DFT results

crystal	space group	case	theory	remark	result
orthorhombic AlCoMoTi	Pmmm, #47	+1.5% isotropic strain within the (010) plane	WC	-	density of states within about 0.2 eV of the Fermi energy 1.068 states/eV per atom; average Fermi velocity 3.060 10⁵ m/s; energy relative to the unstrained structure 5.298 meV per atom; average in-plane normal stress (+ tensile, − compressive) 4.279 GPa
orthorhombic TaTiSiGe	Pmm2, #25	-	DFT-r2SCAN	-	density of states within about 0.2 eV of the Fermi energy 0.482 states/eV per atom
monoclinic HfZrGe2Si2	C2, #5	uniaxially strained by -2.25% along [001], zero transverse strain	WC	-	density of states within about 0.2 eV of the Fermi energy 0.305 states/eV per atom
Pt2CdZn	P4/mmm	-	DFT-PBEsol	-	density of states within about 0.2 eV of the Fermi energy 0.239 states/eV per atom; average Fermi velocity 10.24 10⁵ m/s
monoclinic BiSb6	C2/m, #12	-	DFT-PBE	-	density of states within about 0.2 eV of the Fermi energy 0.506 states/eV per atom
tetragonal RhLaGe3	I4mm, #107	+1% isotropic strain within the (001) plane	MS2	-	density of states within about 0.2 eV of the Fermi energy 0.347 states/eV per atom
tetragonal Sc2AgNaTe2Se2	P4/mmm, #123	[110]–[001] shear strain: +1.8%	DFT-r2SCAN	-	density of states within about 0.2 eV of the Fermi energy 0.222 states/eV per atom; energy relative to the unstrained structure 0.568 meV per atom; τ_shear 0.421 GPa
cubic Zn3As2	Pn-3m, #224	-	DFT-r2SCAN	-	density of states within about 0.2 eV of the Fermi energy 0.120 states/eV per atom
rhombohedral Si5CGe4	R3m, #160	uniaxially strained by +3% along [1-100], zero transverse strain	rev-vdW-DF2	-	density of states within about 0.2 eV of the Fermi energy 0.051 states/eV per atom
cubic NbWSrKO6	F-43m, #216	same cell size and shape as KCaWNbO6	DFT-PBE	-	density of states within about 0.2 eV of the Fermi energy 0.239 states/eV per atom
trigonal Al2GaSrSi	P-3m1, #164	+2% strain applied along the [1-100] axis	r2SCAN+SOC	-	density of states within about 0.2 eV of the Fermi energy 0.303 states/eV per atom
orthorhombic Al4Mo3Ti3	Amm2, #38	[001]–[100] shear strain: +1.12%	DFT (LDA)	-	density of states within about 0.2 eV of the Fermi energy 0.427 states/eV per atom; energy relative to the unstrained structure 0.775 meV per atom; τ_shear 1.476 GPa
orthorhombic NiPdPtFe	Pmmm, #47	+1% strain applied along the [001] axis	DFT-PBEsol	-	density of states within about 0.2 eV of the Fermi energy 0.821 states/eV per atom; average Fermi velocity 3.067 10⁵ m/s; spin polarization ratio near the Fermi energy -57.59 %; highest spin moment of any atom 3.282 Bohr magnetons
NbSnS2Se2	Cm	-	r2SCAN+rVV10	-	density of states within about 0.2 eV of the Fermi energy 0.410 states/eV per atom
layered perovskite VSr2O4	-	+0.75% isotropic strain within the (110) plane	SCAN	-	density of states within about 0.2 eV of the Fermi energy 0.279 states/eV per atom; spin polarization ratio near the Fermi energy 98.20 %; highest spin moment of any atom 0.994 Bohr magnetons
trigonal In3SbBi2	P3m1, #156	-	DFT-PBEsol	doubtful	density of states within about 0.2 eV of the Fermi energy 0.055 states/eV per atom
CoNiCuAl3	Amm2	+4.5% shear strain between [100] and [001]	DFT-PBEsol	-	density of states within about 0.2 eV of the Fermi energy 0.437 states/eV per atom; energy relative to the unstrained structure 9.287 meV per atom; τ_shear 5.593 GPa
CrMoN2	P4/mmm	-	DFT (LDA)	-	density of states within about 0.2 eV of the Fermi energy 0.786 states/eV per atom; average Fermi velocity 3.585 10⁵ m/s; spin polarization ratio near the Fermi energy 13.51 %; highest spin moment of any atom 2.164 Bohr magnetons
YCI	-	2D sheet	DFT-r2SCAN	-	density of states within about 0.2 eV of the Fermi energy 0.294 states/eV per atom
trigonal MoSiC2	P3m1, #156	+1.5% strain applied along the [0001] axis	DFT-r2SCAN	-	density of states within about 0.2 eV of the Fermi energy 0.274 states/eV per atom; average Fermi velocity 3.801 10⁵ m/s; energy relative to the unstrained structure 3.350 meV per atom; applied uniaxial stress (σ > 0 for tension) 5.982 GPa
rhombohedral GePb2C2	R3m, #160	-	r2SCAN+rVV10	-	density of states within about 0.2 eV of the Fermi energy 0.384 states/eV per atom
tetragonal IrLaSi3	I4mm, #107	-3% biaxial strain in (001), no Poisson relaxation	DFT (LDA)	-	density of states within about 0.2 eV of the Fermi energy 0.307 states/eV per atom; energy relative to the unstrained structure 33.16 meV per atom; average in-plane normal stress (+ tensile, − compressive) -10.67 GPa
B2 AlSc	Pm-3m, #221	-	DFT-PBEsol	-	density of states within about 0.2 eV of the Fermi energy 0.405 states/eV per atom; average Fermi velocity 4.488 10⁵ m/s
tetragonal TaTiPb2O6	P4/mmm, #123	-	r2SCAN+rVV10	-	density of states within about 0.2 eV of the Fermi energy 0.299 states/eV per atom